First-principles data

| Crystal | Space group | System | Method | Remark | Result |
|---|---|---|---|---|---|
| gas-phase reaction SiMe3Et → SiHMe3 + C2H4 | - | - | transition-state theory on ωB97M-V//PBE0-D3(BJ) | not checked against measurements | log10 k∞ (s⁻¹) at 200 °C -29.2; log10 k∞ (s⁻¹) at 300 °C -21.8; log10 k∞ (s⁻¹) at 400 °C -16.6 |
| α-Al₂O₃ | R3̄c | C–Hf defect pair (C_{Al}–Hf_{Al}), charge +2, C3 symmetry, local vibrational mode: the 2nd highest of 2, mostly of atoms other than the defect's C | r²SCAN | - | kinetic energy distribution (KED) fraction for the most strongly contributing of 3 O atoms located 1.30 Å from the defect C 0.33; mode kinetic energy fraction on O at 1.30 Å from the defect C atom (2nd highest value among 3 such neighbors) 0.33; mode kinetic energy fraction on O at 1.30 Å from the defect C atom (3rd highest value among 3 such neighbors) 0.33 |
| the reaction Si2H6* + Cl* → SiH3SiH2* + HCl* on Si-terminated Mo3Si(110) | - | - | harmonic transition-state theory on rev-vdW-DF2 | this method missed its lab check on barriers; an adsorbate has partly split | log₁₀(k_1/s⁻¹), forward step, per site with θ = 1 for each adsorbed reactant, T = 200 °C 8.5; log₁₀(k_1/s⁻¹), forward step, per site with θ = 1 for each adsorbed reactant, T = 300 °C 9.2; log₁₀(k_1/s⁻¹), forward step, per site with θ = 1 for each adsorbed reactant, T = 400 °C 9.7; log10 of the reverse rate coefficient in s⁻¹ per surface site at 300 °C, for unit coverages of the reacting species 12.2 |
| solid W(C3H5N)(MeCN)Cl4 (C3H5N has SMILES C=CC[N-2]) | - | molecular crystal, space group P21, 2 formula units per primitive cell, an ordered model of a disordered crystal | rev-vdW-DF2 | - | crystal density 2.555 g/cm³; lattice repeat distance along the unique axis 7.420 angstrom; wavenumber of the softest optical mode at Γ 20 cm^-1 |